crystal  space group  case  method  result
BaSi6ON8  Imm2, No. 44  interstitial hydrogen  r2SCAN with HSE06 band edges  (+/-) thermodynamic transition level above the valence band edge 3.10 eV; (+/-) thermodynamic transition level below the conduction band edge 2.52 eV
Bi2WO10Te2  C2/c, No. 15  fluorine dopant on an oxygen site, site 8f at 0.22 -0.0 0.45  HSE06 hybrid DFT  (+/-) thermodynamic transition level above the valence band edge 2.88 eV; (+/-) thermodynamic transition level below the conduction band edge 1.02 eV
Sr2ZnSi2O7  P-421m  F on O's site, site 4e at 0.36 0.86 0.74  r2SCAN with HSE06 band edges  (+/-) thermodynamic transition level above the valence band edge 4.89 eV; (+/-) thermodynamic transition level below the conduction band edge 0.92 eV
anti-La2O3-type Mg3Sb2  -  magnesium-site vacancy, site 1a at 0 0 0  HSE06 hybrid DFT  acceptor ionization energy (0/-) 0.00 eV; (0/-) thermodynamic transition level below the conduction band edge 0.62 eV; (-/2-) thermodynamic transition level above the valence band edge 0.02 eV; (-/2-) thermodynamic transition level below the conduction band edge 0.60 eV